Simulation summary

compound & symmetry & case & method & remark & shortest W-Si distance (among the unstrained crystal's neighbours, at the highest stress) [Å] & longest W-Si distance (among the unstrained crystal's neighbours, at the highest stress) [Å] & shortest Si-Si distance (among the unstrained crystal's neighbours, at the highest stress) [Å] & longest Si-Si distance (among the unstrained crystal's neighbours, at the highest stress) [Å] \\
\hline
tungsten disilicide & I4/mmm & C11b structure, in tension along [101], other stresses relaxed & DFT-r2SCAN & past the first instability in r2SCAN & 2.58 & 3.03 & 2.64 & 2.93 \\